H2 adsorbed on a full inhibitor layer of trimethoxy(propyl)silane (bound by Si(nPr)(OMe)3 → SiC6H15O3* + ½ H2; 1.8 per nm²) on bare Pt(111) surface (1.67 nm² cell) was studied in RPBE//r2SCAN+rVV10 (remark: r2SCAN+rVV10 missed its lab check on layers' densities and losses), where its molecular ΔE_ads (negative for binding) equals 0.42 eV. Within rev-vdW-DF2//r2SCAN+rVV10, bis(ethylcyclopentadienyl)ruthenium adsorbed on a full inhibitor layer of butylphosphonic acid (bound by BuPO3H2 + OH* → PC4H10O3* + H2O; 3.8 per nm²), less one molecule per cell, on amorphous-like RuO2 layer on Ru(0001) with 3.8 surface OH per nm² (modelling Ru's native oxide) (1.57 nm² cell) (remark: not checked against measurements; its electronic state is in doubt; one patch of a glass that a learned potential made; the reference layer relaxed to a lower form) is found to have a molecular ΔE_ads (negative for binding) of -0.78 eV. Tricarbonyl(trimethylenemethane)ruthenium adsorbed on a full inhibitor layer of isopropanol (bound by iPrOH → C3H7O* + ½ H2; 5.0 per nm²), less one molecule per cell, on TiN(100) (clean surface) (1.78 nm² cell) was studied in rev-vdW-DF2//r2SCAN+rVV10 (remark: not checked against measurements; its electronic state is in doubt), where its molecular ΔE_ads (negative for binding) equals -0.47 eV. Within r2SCAN+rVV10, MoO2Cl2 adsorbed on a full inhibitor layer of phenol (bound by phenol + OH* → C6H5O* + H2O; 4.1 per nm²) on a-SiO2 (4.1 OH/nm²) (1.45 nm² cell) (remark: not checked against measurements; one patch of a glass that a learned potential made; the slab has a lower form) is found to have a molecular ΔE_ads (negative for binding) of -0.49 eV. Within optB88-vdW//r2SCAN+rVV10, MoO2Cl2 adsorbed on a full inhibitor layer of aniline (bound by aniline → C6H6N* + ½ H2; 3.9 per nm²), less one molecule per cell, on bare TaN(100), cubic phase, distorted (1.54 nm² cell) (remark: not checked against measurements; its electronic state is in doubt; the ideal slab's distortion is peculiar to this cell) is found to have a molecular ΔE_ads (negative for binding) of -5.42 eV. Within HSE06-D3(BJ)//r2SCAN+rVV10, tricarbonyl(2,3-dimethylbutadiene)ruthenium adsorbed on Si(110) slab with one H adsorbed on each Si atom of the top layer (1.25 nm² cell) (remark: not checked against measurements) is found to have a molecular ΔE_ads (negative for binding) of -0.54 eV. Within rev-vdW-DF2//r2SCAN+rVV10, bis(2,4-dimethylpentadienyl)ruthenium adsorbed on bare Cu(111) (1.48 nm² cell) (remark: this method missed its lab check on desorption) is found to have a molecular ΔE_ads (negative for binding) of -0.84 eV. Triisobutylaluminium adsorbed on a full inhibitor layer of aniline (bound by aniline → C6H6N* + ½ H2; 2.7 per nm²) on bare W(110) surface (1.48 nm² cell) was studied in optB88-vdW//r2SCAN+rVV10 (remark: not checked against measurements), where its molecular ΔE_ads (negative for binding) equals -1.54 eV. MoCl5 adsorbed on a full inhibitor layer of octylphosphonic acid (bound by OctPO3H2 → OctPO3H2*; 4.5 per nm²) on amorphous Al2O3 with 7.2 OH per nm² (1.11 nm² cell) was studied in HSE06-D3(BJ)//r2SCAN+rVV10 (remark: not checked against measurements; one patch of a glass that a learned potential made; the reference layer relaxed to a lower form; the slab has a lower form), where its molecular ΔE_ads (negative for binding) equals -0.62 eV. HfCl4 adsorbed on a full inhibitor layer of CF3C2H4SH (bound by CF3C2H4SH + OH* → C3H4SF3* + H2O; 3.3 per nm²), less one molecule per cell, on amorphous HfO2 with 6.7 OH per nm² (1.19 nm² cell) was studied in ωB97M-V//r2SCAN+rVV10 (remark: not checked against measurements; one patch of a glass that a learned potential made), where its molecular ΔE_ads (negative for binding) equals -1.65 eV. H2 adsorbed on Cu2O(100) with 5.6 bridging OH per nm² (a model of copper's native oxide), carrying the product of O-H* + Ru(dmpd)2 → O-Ru(dmpd)* + Hdmpd (1.43 nm² cell) was studied in optB88-vdW//r2SCAN+rVV10 (remark: not checked against measurements; a bond of the adsorbed molecule is much longer than in the gas; the precursor's own reaction is doubtful; the reference surface relaxed to a lower form), where its molecular ΔE_ads (negative for binding) equals -0.06 eV. Within HSE06-D3(BJ)//r2SCAN+rVV10, tetrakis(dimethylamido)hafnium adsorbed on a full inhibitor layer of 3-hexyne (bound by hexyne + H* → C6H11*; 2.8 per nm²), less one molecule per cell, on wurtzite CoO(0001) with 5.7 bridging OH per nm² (a model of native cobalt oxide) (1.40 nm² cell) (remark: not checked against measurements; it binds more strongly between the inhibitors) is found to have a molecular ΔE_ads (negative for binding) of -0.95 eV. RuO4 adsorbed on hydroxylated (0001) surface of hexagonal La2O3 with 10.0 OH groups per nm² (1.20 nm² cell) was studied in r2SCAN+rVV10 (remark: not checked against measurements; an electron probably moves on adsorption; its electronic state is in doubt; the slab has a lower form; the surface has many forms, and lower ones may exist), where its molecular ΔE_ads (negative for binding) equals -1.07 eV. H2 adsorbed on β-Si3N4(0001) with 6.0 OH and 6.0 NH per nm², carrying the product of Mo(cht)(CO)3 → Mo(cht)(CO)2* + CO (1.50 nm² cell) was studied in rev-vdW-DF2//r2SCAN+rVV10 (remark: not checked against measurements; the precursor's own reaction is doubtful; the slab has a lower form), where its molecular ΔE_ads (negative for binding) equals -0.08 eV. MoO2Cl2 adsorbed on a full inhibitor layer of bis(dimethylamino)dimethylsilane (bound by SiMe2(NMe2)2 + H* → SiC4H12N* + C2H7N; 2.0 per nm²), less one molecule per cell, on Mo native oxide, modeled as a-MoO3 with 4.1 OH/nm² (1.46 nm² cell) was studied in rev-vdW-DF2//r2SCAN+rVV10 (remark: not checked against measurements; one patch of a glass that a learned potential made), where its molecular ΔE_ads (negative for binding) equals -0.57 eV. Within rev-vdW-DF2//r2SCAN+rVV10, MoO2Cl2 adsorbed on a full inhibitor layer of (dimethylamino)trimethylsilane (bound by SiMe3(NMe2) → SiC3H9* + C2H6N*; 1.1 per nm²) on Ru(0001)-(2×2)-O (0.25 ML, hcp sites) (1.76 nm² cell) (remark: not checked against measurements; its electronic state is in doubt; the inhibitors move aside, over an unknown barrier) is found to have a molecular ΔE_ads (negative for binding) of -1.27 eV. Within RPBE//r2SCAN+rVV10, RuO4 adsorbed on bare WC(0001), ending in W (0.88 nm² cell) (remark: not checked against measurements; a bond of the adsorbed molecule is much longer than in the gas; a lower, reacted state exists) is found to have a molecular ΔE_ads (negative for binding) of -5.34 eV. Bis(cyclopentadienyl)dimethylhafnium adsorbed on bare Co(0001) surface (0.84 nm² cell) was studied in r2SCAN+rVV10, where its molecular ΔE_ads (negative for binding) equals -1.33 eV. Within optB88-vdW//r2SCAN+rVV10, bis(ethylcyclopentadienyl)ruthenium adsorbed on a full inhibitor layer of aniline (bound by aniline → C6H6N* + ½ H2; 4.3 per nm²) on NiAl(110) (clean surface) (0.92 nm² cell) (remark: not checked against measurements) is found to have a molecular ΔE_ads (negative for binding) of -1.02 eV.